DFT results

According to LAK on r2SCAN geometries, an O atom (bonded to 2 In and 2 Zn; 3.42 Å from the defect) at an O vacancy holding one H (charge -1; as H on metal; the missing O was bonded to 2 In and 1 Ga; nearest metals In at 1.9 Å, Ga at 1.9 Å, In at 2.1 Å, Zn at 3.9 Å and Zn at 3.9 Å) in InGaZnO4 (amorphous, low density, 5.53 g/cm³) (remark: such values missed their lab check; a learned potential made the glass; metals trap two of the electrons, and in HSE06 such forms are almost never as stable as charge +1) has a C_Q (e²qQ/h) of ¹⁷O of 2.62 MHz.